crystal; symmetry; theory; average volume per atom [A^3/atom]
Mg3Ag intermetallic; #194; r²SCAN; 20.9
MnCl2 (manganese chloride); #62; r2SCAN+U+rVV10; 22.6
CaMgPd intermetallic; #189; GGA-PBE; 22.7
BaTiSe3 (barium titanium selenide); #36; r²SCAN; 26.4